formula & symmetry & case & theory & result \\
\hline
ordered MgSi$_{0.5}$Ge$_{0.5}$Se$_3$ & R3, No. 146 & - & PET-OMAD-S (machine-learned potential) & C$_{44}$ 23.44 GPa; Hill-averaged Poisson ratio 0.298; aggregate compressional wave velocity V$_P$ 4.554 km s⁻¹; S-wave velocity of the polycrystalline material 2.443 km s⁻¹; θ$_D$^el 292.0 K \\
ordered In$_{0.4}$Ga$_{0.4}$Al$_{0.2}$P & I$\bar{4}$m2, No. 119 & on the lattice of In2Ga2AlAs5 & SCAN0 & calculated electronic band gap 2.25 eV \\